First-principles data

harmonic transition-state theory on rev-vdW-DF2 predicts that the reaction Ru(CH3CH)Cp(CO)2* → RuCp(CO)2* + CH3CH* on Ru(10-11) (remark: this method missed its lab check on barriers; an adsorbate's ring lies on the surface, and has nearly left its metal; a lower path, on which other bonds change too, may exist) has a log10 of the forward rate constant in s⁻¹ (200 °C) of 11.3, a log10 of the forward rate constant in s⁻¹ (300 °C) of 11.7 and a log10 of the forward rate constant in s⁻¹ (400 °C) of 11.9.
harmonic transition-state theory on r²SCAN+rVV10//rev-vdW-DF2 predicts that the reaction CH2CH* + O* → C2H2* + OH* on the Ir(100) surface (remark: the same calculation in rev-vdW-DF2 missed its lab check on barriers) has a log10 of the forward rate constant in s⁻¹ (200 °C, per site at unit coverages) of 2.1, a log10 of the forward rate constant in s⁻¹ (300 °C, per site at unit coverages) of 4.1, a log10 of the forward rate constant in s⁻¹ (400 °C, per site at unit coverages) of 5.4 and a log10 of the backward rate constant in s⁻¹ (300 °C, per site at unit coverages) of -2.5.
harmonic transition-state theory on RPBE//rev-vdW-DF2 predicts that N2H4* → 2 NH2* on CH2CHCH2-precovered Mo(321) (2.7 CH2CHCH2/nm²) (simulation cell of 1.11 nm² in the surface plane) (remark: the layer rearranges into a higher form than its reference, and a lower one may exist) has a log10 of the forward rate constant in s⁻¹ (200 °C) of 13.0, a log10 of the forward rate constant in s⁻¹ (300 °C) of 13.1 and a log10 of the forward rate constant in s⁻¹ (400 °C) of 13.1.
harmonic transition-state theory on r²SCAN+rVV10//rev-vdW-DF2 gives splitting of CF3C(O)2CC(CF3)O* into co-products CC(CF3)O* and CF3C(O)O* on the (100) face of rhodium (remark: the same calculation in rev-vdW-DF2 missed its lab check on barriers) a log10 of the forward rate constant in s⁻¹ (200 °C) of 5.8, a log10 of the forward rate constant in s⁻¹ (300 °C) of 7.2, a log10 of the forward rate constant in s⁻¹ (400 °C) of 8.1 and a log10 of the backward rate constant in s⁻¹ (300 °C, per site at unit coverages) of 0.3.